Simulation summary

When the gas-phase reaction Ca(allyl)2 → Ca(allyl) + allyl is calculated with a collision-limit estimate on PBE0-D3(BJ) (remark: not checked against measurements), the log10(k∞,max/s⁻¹) at 200 °C is -7.7, the log10(k∞,max/s⁻¹) at 300 °C is -3.0 and the log10(k∞,max/s⁻¹) at 400 °C is 0.2.

When the gas-phase reaction InBr → In + Br is calculated with a collision-limit estimate on CCSD(T)//PBE0-D3(BJ) (remark: not checked against measurements; spin-orbit coupling is treated only roughly), the log10(k∞,max/s⁻¹) at 200 °C is -26.5, the log10(k∞,max/s⁻¹) at 300 °C is -19.4 and the log10(k∞,max/s⁻¹) at 400 °C is -14.4.

We ran a collision-limit estimate on r2SCAN-D4//PBE0-D3(BJ) on the gas-phase reaction GaH2Me → GaHMe + H (remark: not checked against measurements) and found that its log10(k∞,max/s⁻¹) at 200 °C is -18.9, its log10(k∞,max/s⁻¹) at 300 °C is -12.5 and its log10(k∞,max/s⁻¹) at 400 °C is -8.1.

When the gas-phase reaction VBr → V + Br is calculated with a collision-limit estimate on r2SCAN-D4//PBE0-D3(BJ) (remark: not checked against measurements; a ground state's spin is unsure), the log10(k∞,max/s⁻¹) at 200 °C is -31.9, the log10(k∞,max/s⁻¹) at 300 °C is -23.8 and the log10(k∞,max/s⁻¹) at 400 °C is -18.1.

We ran a collision-limit estimate on ωB97M-V//PBE0-D3(BJ) on the gas-phase reaction RhCp(vtms)(CO) → RhCp(CO) + SiMe3(vinyl) (vtms: vinyltrimethylsilane) (remark: not checked against measurements; a ground state's spin is unsure) and found that its log10(k∞,max/s⁻¹) at 200 °C is -1.0, its log10(k∞,max/s⁻¹) at 300 °C is 2.8 and its log10(k∞,max/s⁻¹) at 400 °C is 5.4.

We ran a collision-limit estimate on ωB97M-V//PBE0-D3(BJ) on the gas-phase reaction SiH3(NiPr2) → SiH2(NiPr2) + H (remark: not checked against measurements) and found that its log10(k∞,max/s⁻¹) at 200 °C is -24.7, its log10(k∞,max/s⁻¹) at 300 °C is -17.4 and its log10(k∞,max/s⁻¹) at 400 °C is -12.3.

We ran a collision-limit estimate on PBE0-D3(BJ) on the gas-phase reaction GeH3(SH) → GeH3 + SH (remark: not checked against measurements) and found that its log10(k∞,max/s⁻¹) at 200 °C is -18.4, its log10(k∞,max/s⁻¹) at 300 °C is -12.2 and its log10(k∞,max/s⁻¹) at 400 °C is -7.9.

When the gas-phase reaction Pt(dmp)2 → Pt(dmp) + dmp (dmp: 3-dimethylaminopropyl) is calculated with a collision-limit estimate on ωB97M-V//PBE0-D3(BJ) (remark: not checked against measurements), the log10(k∞,max/s⁻¹) at 200 °C is -23.6, the log10(k∞,max/s⁻¹) at 300 °C is -15.4 and the log10(k∞,max/s⁻¹) at 400 °C is -9.7.